Crystal & Space group & System & Functional & Remark & Result \\
\hline
tetragonal Pd₂AuCu & P4/mmm & - & DFT-LDA & doubtful: it includes the strain energy of another functional's geometry & formation energy -0.06 eV/atom \\
beta1-Cu₃Al & Fm3̄m & uniaxially strained by +1.5% along [111], zero transverse strain & PET-OMat-S (machine-learned potential) & - & energy relative to the unstrained cell 2.202 meV/atom; uniaxial stress, positive in tension 3.724 GPa \\
cubic ReGe & P2₁3 & - & DFT-LDA & - & density of states within about 0.2 eV of the Fermi level 0.696 states/eV per atom \\
RuAl5 & P-62m & - & hybrid DFT (HSE06) & - & density of states within about 0.2 eV of the Fermi level 0.314 states/eV per atom \\
trigonal TiSnPtSe₆ & P312 & - & PBEsol+DMFT & - & largest lasting moment of a d shell in the paramagnet 0.064 μB; largest instantaneous moment of a d shell 1.419 μB \\
CdPt2In & Pmm2 & - & PET-OMat-S (machine-learned potential) & - & volume 17.9 Å³/atom \\
rhombohedral LiLa₂NbO₆ & R3 & - & DFT (PBEsol) & - & lowest optical phonon at the zone centre (negative if imaginary) -37.24 cm⁻¹; mean electronic relative permittivity 5.152; long-wavelength refractive index (mean over directions) 2.270; birefringence (extraordinary less ordinary index) -0.086 \\
monoclinic MgHfSiO₅ & Cc & - & hybrid DFT (HSE06) & - & computed smallest direct gap 6.302 eV \\
orthorhombic B₅N₃AsP & Amm2 & - & BEEF-vdW & doubtful: it includes the strain energy of another functional's geometry & formation energy -0.34 eV/atom \\
Ra4Sr2Se5S & C2/m & - & DFT (r2SCAN) & - & mean electronic relative permittivity 4.597; long-wavelength refractive index (mean over directions) 2.144 \\
trigonal CrNiSe₂ & P3̄1m & - & N12 & not the ground state & lowest optical phonon at the zone centre (negative if imaginary) 41.58 cm⁻¹ \\
hexagonal AuAg₃ & P6̄m2 & - & hybrid DFT (HSE06) & - & formation energy -0.02 eV/atom \\